Q: What does r2SCAN meta-GGA give for CdPbAs2 (cadmium lead arsenide) [I-42d, No. 122]?
A: The G_Hill is 20.91 GPa, the VRH Young's modulus is 54.90 GPa, the second-order elastic constant C11 is 65.75 GPa, the second-order elastic constant C12 is 40.53 GPa, the second-order elastic constant C13 is 40.08 GPa and the second-order elastic constant C33 is 66.72 GPa.

Task: estimate the MACE-MPA-0 (machine-learned potential) result for the Ca-Rh-In compound CaRhIn [Pnma, No. 62].
Answer: G_Hill 24.16 GPa, VRH Young's modulus 64.41 GPa, VRH Poisson's ratio 0.333, polycrystalline P-wave velocity 3.896 km s⁻¹, polycrystalline transverse sound velocity 1.949 km s⁻¹ and Debye temperature from elastic constants 230.8 K

Task: estimate the PET-OMAD-S (machine-learned potential) result for CaIn2BaCl6 (calcium indium barium chloride) [R3, No. 146].
Answer: G_Hill 5.02 GPa, VRH Young's modulus 13.84 GPa, second-order elastic constant C11 30.16 GPa, second-order elastic constant C12 23.34 GPa, second-order elastic constant C13 14.99 GPa and second-order elastic constant C33 17.85 GPa

Q: What does EAM (force field) give for the Fe-Pt-Pd-Ni compound Fe5PtPdNi3 [Amm2, No. 38]?
A: The G_Hill is 44.29 GPa, the VRH Young's modulus is 120.9 GPa, the VRH Poisson's ratio is 0.365, the polycrystalline P-wave velocity is 4.445 km s⁻¹, the polycrystalline transverse sound velocity is 2.051 km s⁻¹ and the Debye temperature from elastic constants is 301.0 K.

Task: estimate the MACE-MPA-0 (machine-learned potential) result for CuTlSe2 (copper thallium selenide) [P-4m2, No. 115].
Answer: G_Hill 11.03 GPa, VRH Young's modulus 30.44 GPa, second-order elastic constant C11 63.47 GPa, second-order elastic constant C12 26.68 GPa, second-order elastic constant C13 36.95 GPa and second-order elastic constant C33 52.63 GPa

Q: What does SevenNet-l3i5+D3(BJ) (machine-learned potential) give for In4GaN5 [I-4]?
A: The G_Hill is 53.23 GPa, the VRH Young's modulus is 141.7 GPa, the second-order elastic constant C11 is 197.3 GPa, the second-order elastic constant C12 is 101.7 GPa, the second-order elastic constant C13 is 121.3 GPa and the second-order elastic constant C33 is 177.6 GPa.

Task: estimate the PET-MAD-S 1.6 (machine-learned potential) result for Na2LaSbSe4 [P2/m, No. 10].
Answer: G_Hill 22.19 GPa, VRH Young's modulus 55.30 GPa, VRH Poisson's ratio 0.246, polycrystalline P-wave velocity 3.729 km s⁻¹, polycrystalline transverse sound velocity 2.164 km s⁻¹ and Debye temperature from elastic constants 237.5 K

Q: What does MACE-MPA-0 (machine-learned potential) give for Ga2Al4N3As3 [Cm, No. 8] (remark: doubtful: it relaxed to a cell whose proportions differ from the given one's by over 8%)?
A: The G_Hill is 35.35 GPa, the VRH Young's modulus is 94.21 GPa, the VRH Poisson's ratio is 0.332, the empirically estimated Vickers hardness is 5.339 GPa, the polycrystalline P-wave velocity is 5.669 km s⁻¹ and the polycrystalline transverse sound velocity is 2.840 km s⁻¹.

Q: What does PET-OMAD-S (machine-learned potential) give for MgHgPb2P4 [I-4] (on the lattice of MgHgSn2P4)?
A: The G_Hill is 19.75 GPa, the VRH Young's modulus is 54.13 GPa, the second-order elastic constant C11 is 84.41 GPa, the second-order elastic constant C12 is 62.71 GPa, the second-order elastic constant C13 is 61.40 GPa and the second-order elastic constant C33 is 85.28 GPa.

Q: What does PET-OMat-S (machine-learned potential) give for the Ir-Ag-Cu-Al compound IrAg2CuAl4 [P3m1, No. 156]?
A: The G_Hill is 29.31 GPa, the VRH Young's modulus is 81.04 GPa, the second-order elastic constant C11 is 173.1 GPa, the second-order elastic constant C12 is 113.3 GPa, the second-order elastic constant C13 is 71.00 GPa and the second-order elastic constant C33 is 181.8 GPa.

Q: What does r2SCAN meta-GGA give for FrKNaSb (francium potassium sodium antimonide) [P-3m1, No. 164] (fixed FrRbNaSb cell)?
A: The G_Hill is 6.09 GPa, the VRH Young's modulus is 14.60 GPa, the second-order elastic constant C11 is 24.11 GPa, the second-order elastic constant C12 is 6.66 GPa and the second-order elastic constant C13 is 5.31 GPa.

Q: What does PET-OMat-S (machine-learned potential) give for TiCuB (titanium copper boride) [R3m, No. 160]?
A: The G_Hill is 81.36 GPa, the VRH Young's modulus is 206.3 GPa, the total-energy difference E − E_P-3m1 is 2.58 meV/atom, the VRH Poisson's ratio is 0.268, the polycrystalline P-wave velocity is 6.673 km s⁻¹ and the polycrystalline transverse sound velocity is 3.756 km s⁻¹.

Q: What does PET-OMat-S+D3(BJ) (machine-learned potential) give for Ag3VSSe3 [R3m, No. 160]?
A: The G_Hill is 7.68 GPa, the VRH Young's modulus is 20.81 GPa, the second-order elastic constant C11 is 31.08 GPa, the second-order elastic constant C12 is 15.43 GPa, the second-order elastic constant C13 is 22.46 GPa and the second-order elastic constant C33 is 36.69 GPa.

Q: What does HSE06 hybrid DFT give for NpN [Fm-3m] (remark: doubtful)?
A: The G_Hill is 94.36 GPa, the VRH Young's modulus is 243.2 GPa, the second-order elastic constant C11 is 355.5 GPa, the second-order elastic constant C12 is 109.7 GPa, the second-order elastic constant C44 is 78.99 GPa and the VRH Poisson's ratio is 0.288.

Q: What does MACE-MPA-0 (machine-learned potential) give for MnFe2Si [Fm-3m]?
A: The G_Hill is 112.9 GPa, the VRH Young's modulus is 282.6 GPa, the second-order elastic constant C11 is 287.6 GPa, the second-order elastic constant C12 is 140.9 GPa, the second-order elastic constant C44 is 150.6 GPa and the VRH Poisson's ratio is 0.252.

Q: What does EAM (force field) give for γ-nickel?
A: The G_Hill is 85.49 GPa, the VRH Young's modulus is 221.3 GPa, the second-order elastic constant C11 is 244.4 GPa, the second-order elastic constant C12 is 147.2 GPa, the second-order elastic constant C44 is 124.7 GPa and the VRH Poisson's ratio is 0.295.
Experimentally, Ni (Fm-3m) has a shear modulus of 77 GPa, a Young's modulus of 200 GPa (annealed), a C11 of 245 GPa (single crystal, 300 K), a C12 of 151 GPa, a C44 of 125 GPa (single crystal, 300 K) and a Poisson's ratio of 0.31 (293 K).

Q: What does SevenNet-0 (machine-learned potential) give for Sr3Zn4Si2 (strontium zinc silicide) [C2/m, No. 12]?
A: The G_Hill is 15.42 GPa, the VRH Young's modulus is 40.84 GPa, the VRH Poisson's ratio is 0.324, the polycrystalline P-wave velocity is 3.716 km s⁻¹, the polycrystalline transverse sound velocity is 1.896 km s⁻¹ and the Debye temperature from elastic constants is 216.4 K.

Task: estimate the r2SCAN meta-GGA result for Ba2UNiO6 (barium uranium nickel oxide) [Fm-3m, No. 225].
Answer: G_Hill 58.52 GPa, VRH Young's modulus 152.0 GPa, largest atomic spin magnetic moment 1.622 Bohr magnetons, VRH Poisson's ratio 0.299, polycrystalline P-wave velocity 5.158 km s⁻¹ and polycrystalline transverse sound velocity 2.763 km s⁻¹

Task: estimate the r2SCAN meta-GGA result for GaAl2Sb3 [P3m1].
Answer: G_Hill 32.59 GPa, VRH Young's modulus 81.63 GPa, second-order elastic constant C11 102.8 GPa, second-order elastic constant C12 36.10 GPa and second-order elastic constant C13 24.04 GPa

Task: estimate the DFT (PBEsol) result for W5Mo3 [P4/mmm].
Answer: G_Hill 149.4 GPa, VRH Young's modulus 385.8 GPa, second-order elastic constant C11 535.9 GPa, second-order elastic constant C12 191.4 GPa, second-order elastic constant C13 194.7 GPa and second-order elastic constant C33 534.9 GPa

Q: What does MACE-MPA-0 (machine-learned potential) give for Nb2V2CN3 [Cmmm]?
A: The G_Hill is 119.7 GPa, the VRH Young's modulus is 316.1 GPa, the VRH Poisson's ratio is 0.320, the polycrystalline P-wave velocity is 7.990 km s⁻¹, the polycrystalline transverse sound velocity is 4.107 km s⁻¹ and the Debye temperature from elastic constants is 635.7 K.

Q: What does PET-OMat-S (machine-learned potential) give for Mn2FeRh2CoAl2 [P-4m2, No. 115]?
A: The G_Hill is 87.74 GPa, the VRH Young's modulus is 222.0 GPa, the second-order elastic constant C11 is 295.2 GPa, the second-order elastic constant C12 is 59.85 GPa, the second-order elastic constant C13 is 119.2 GPa and the second-order elastic constant C33 is 232.1 GPa.

Task: estimate the PET-OMat-S (machine-learned potential) result for CdScAu [P-62m].
Answer: G_Hill 32.50 GPa, VRH Young's modulus 86.77 GPa, second-order elastic constant C11 142.1 GPa, second-order elastic constant C12 85.15 GPa, second-order elastic constant C13 65.60 GPa and second-order elastic constant C33 97.06 GPa

Q: What does MACE-MPA-0 (machine-learned potential) give for MgScInSiO6 [R3, No. 146]?
A: The G_Hill is 87.89 GPa, the VRH Young's modulus is 220.7 GPa, the second-order elastic constant C11 is 317.1 GPa, the second-order elastic constant C12 is 128.6 GPa, the second-order elastic constant C13 is 70.92 GPa and the second-order elastic constant C33 is 218.2 GPa.

Task: estimate the MACE-MPA-0 (machine-learned potential) result for In4GaN4As [I-4m2, No. 119].
Answer: G_Hill 20.07 GPa, VRH Young's modulus 56.30 GPa, second-order elastic constant C11 140.1 GPa, second-order elastic constant C12 52.70 GPa, second-order elastic constant C13 88.57 GPa and second-order elastic constant C33 131.6 GPa

Q: What does r2SCAN meta-GGA give for HfTiN2O [I4mm]?
A: The G_Hill is 46.01 GPa, the VRH Young's modulus is 126.8 GPa, the second-order elastic constant C11 is 214.8 GPa, the second-order elastic constant C12 is 162.0 GPa and the second-order elastic constant C13 is 132.7 GPa.

Q: What does PET-OMat-S (machine-learned potential) give for TiCoNi2Ge2 [P4mm]?
A: The G_Hill is 39.30 GPa, the VRH Young's modulus is 107.9 GPa, the second-order elastic constant C11 is 173.1 GPa, the second-order elastic constant C12 is 124.9 GPa, the second-order elastic constant C13 is 111.0 GPa and the second-order elastic constant C33 is 240.1 GPa.

Task: estimate the PET-MAD-S 1.6 (machine-learned potential) result for In3Al2Sb3P2 [C2/m, No. 12].
Answer: G_Hill 24.24 GPa, VRH Young's modulus 64.43 GPa, VRH Poisson's ratio 0.329, polycrystalline P-wave velocity 4.005 km s⁻¹, polycrystalline transverse sound velocity 2.022 km s⁻¹ and Debye temperature from elastic constants 236.9 K

Q: What does Stillinger-Weber (force field) give for HgZnS2 (mercury zinc sulfide) [P63mc, No. 186]?
A: The G_Hill is 28.25 GPa, the VRH Young's modulus is 76.45 GPa, the second-order elastic constant C11 is 130.2 GPa, the second-order elastic constant C12 is 67.43 GPa, the second-order elastic constant C13 is 63.92 GPa and the second-order elastic constant C33 is 130.1 GPa.

Q: What does DFT (PBEsol) give for the Co-Pt-Ni-Al compound CoPtNi2Al4 [P4mm, No. 99]?
A: The G_Hill is 66.47 GPa, the VRH Young's modulus is 177.9 GPa, the second-order elastic constant C11 is 215.6 GPa, the second-order elastic constant C12 is 161.0 GPa, the second-order elastic constant C13 is 167.5 GPa and the second-order elastic constant C33 is 228.6 GPa.

Task: estimate the MACE-MPA-0 (machine-learned potential) result for the Sc-Pt-Ni-In compound Sc4PtNi2In [R-3m, No. 166].
Answer: G_Hill 31.24 GPa, VRH Young's modulus 84.22 GPa, second-order elastic constant C11 147.3 GPa, second-order elastic constant C12 71.41 GPa, second-order elastic constant C13 62.59 GPa and second-order elastic constant C33 143.2 GPa

Q: What does PET-MAD-S 1.6 (machine-learned potential) give for HfTiAsB [P63mc, No. 186]?
A: The G_Hill is 105.7 GPa, the VRH Young's modulus is 256.4 GPa, the second-order elastic constant C11 is 254.6 GPa, the second-order elastic constant C12 is 71.29 GPa, the second-order elastic constant C13 is 101.2 GPa and the second-order elastic constant C33 is 287.8 GPa.